Simulation summary

According to LDA, Si [Ia-3, cubic] (uniaxial strain ε = +2.4% along [111]) has an energy relative to the unstrained cell of 4.929 meV/atom and a uniaxial stress, positive in tension of 3.674 GPa.
At the GGA-PBEsol level, Ca3SiO [Imma] (+2% biaxial strain in the (001) plane) shows an energy relative to the unstrained cell of 7.007 meV/atom and a mean in-plane stress, positive in tension of 2.700 GPa.
According to r²SCAN+D3(BJ)-ATM, LuCuO2 [P6_3/mmc, hexagonal] ((10-10) in-plane biaxial strain of -1%) has an energy relative to the unstrained cell of 2.715 meV/atom and a mean in-plane stress, positive in tension of -3.058 GPa.
At the PET-OMat-S (machine-learned potential) level, Fe2CoPtNi2 [P4mm] (-2.4% biaxial strain in the (110) plane, other dimensions held) shows an energy relative to the unstrained cell of 16.38 meV/atom and a mean in-plane stress, positive in tension of -8.697 GPa.
At the SevenNet-0 (machine-learned potential) level, NiAuSn [I4/mmm] (+1.5% uniaxial strain along [100]) shows an energy relative to the unstrained cell of 1.133 meV/atom and a uniaxial stress, positive in tension of 1.364 GPa.
According to SevenNet-0+D3(BJ) (machine-learned potential), Sr2CAs2ClBr [Cm, monoclinic] (uniaxial strain ε = -0.5% along [010]) (remark: doubtful: it relaxed to a cell whose proportions differ from the given one's by over 8%) has an energy relative to the unstrained cell of -0.002 meV/atom and a uniaxial stress, positive in tension of 0.012 GPa.
According to PET-OMat-S (machine-learned potential), B3P2Sb [Imm2, orthorhombic] (uniaxial strain ε = +1.2% along [100]) has an energy relative to the unstrained cell of 1.614 meV/atom and a uniaxial stress, positive in tension of 3.141 GPa.
At the r²SCAN+rVV10+SOC level, Na3In2GaO6 [P-31m, trigonal] (uniaxial strain ε = +1% along [0001]) shows an energy relative to the unstrained cell of 0.833 meV/atom and a uniaxial stress, positive in tension of 2.241 GPa.
According to SevenNet-0 (machine-learned potential), MoPd4 [R-3m] (+1.5% biaxial strain in the (0001) plane, other dimensions held) has an energy relative to the unstrained cell of 8.460 meV/atom and a mean in-plane stress, positive in tension of 5.591 GPa.
According to r²SCAN+D3(BJ), ordered MgSn0.5Si0.5N2 [I-42m, tetragonal] (uniaxial strain ε = -3% along [100]) has an energy relative to the unstrained cell of 3.617 meV/atom and a uniaxial stress, positive in tension of -3.044 GPa.
According to LDA, cristobalite-type AlPO4 [I-4, tetragonal] (under biaxial strain of -3% in the (001) plane, other dimensions fixed) has an energy relative to the unstrained cell of 4.119 meV/atom and a mean in-plane stress, positive in tension of -1.065 GPa.
According to r²SCAN, SiO2 [P2_1/c, monoclinic] ((100) in-plane biaxial strain of -1.5%) has an energy relative to the unstrained cell of 0.156 meV/atom.
At the rVV10 level, InSe [C2/m, monoclinic] ((100) in-plane biaxial strain of -1.5%) (remark: doubtful: it relaxed to a cell whose proportions differ from the given one's by over 8%) shows an energy relative to the unstrained cell of 2.089 meV/atom and a mean in-plane stress, positive in tension of -0.822 GPa.
According to PET-OMAD-S (machine-learned potential), AgTaO3 [C2/m, monoclinic] ((010) in-plane biaxial strain of -0.8%) has an energy relative to the unstrained cell of 1.022 meV/atom and a mean in-plane stress, positive in tension of -1.413 GPa.
According to BLYP, YAlF6 [Fm-3m, cubic] ((001) in-plane biaxial strain of -1.5%) has an energy relative to the unstrained cell of 5.766 meV/atom and a mean in-plane stress, positive in tension of -3.901 GPa.
According to r²SCAN+D3(BJ), ordered Mg0.4Zn0.6S0.2Se0.8 [R3m, rhombohedral] ((10-10) in-plane biaxial strain of -0.8%) has an energy relative to the unstrained cell of 0.971 meV/atom and a mean in-plane stress, positive in tension of -0.850 GPa.
According to r²SCAN, Ca3Al2Te6 [R3, rhombohedral] (under biaxial strain of -3% in the (0001) plane, other dimensions fixed) has an energy relative to the unstrained cell of 13.20 meV/atom and a mean in-plane stress, positive in tension of -1.977 GPa.
According to LDA, AlBN2 [P-4m2, tetragonal] (under biaxial strain of +2% in the (001) plane, other dimensions fixed) has an energy relative to the unstrained cell of 11.96 meV/atom and a mean in-plane stress, positive in tension of 11.91 GPa.
According to LDA, zinc-blende ZnS [F-43m] (+4.5% shear strain between [110] and [001]) has an energy relative to the unstrained cell of 5.556 meV/atom and a shear stress of 2.143 GPa.
According to MACE-MPA-0 (machine-learned potential), VIrCo [P6_3/mmc, hexagonal] ((0001) in-plane biaxial strain of -1.5%) has an energy relative to the unstrained cell of 9.911 meV/atom and a mean in-plane stress, positive in tension of -8.699 GPa.
According to GFN1-xTB (tight binding), B1 InAs (uniaxial strain ε = -3% along [110]) has an energy relative to the unstrained cell of -1.279 meV/atom and a uniaxial stress, positive in tension of 0.354 GPa.
According to SCAN, AlNbO4 [I-4m2, tetragonal] ((001) in-plane biaxial strain of -2%) has an energy relative to the unstrained cell of 10.41 meV/atom and a mean in-plane stress, positive in tension of -7.192 GPa.
At the r²SCAN+rVV10 level, CdSn2I6 [C2/m, monoclinic] (uniaxial strain ε = +0.5% along [100]) shows an energy relative to the unstrained cell of 0.033 meV/atom and a uniaxial stress, positive in tension of 0.063 GPa.
According to LDA, NaCl-type SrO (uniaxial strain ε = +1% along [110]) has an energy relative to the unstrained cell of 0.701 meV/atom and a uniaxial stress, positive in tension of 1.486 GPa.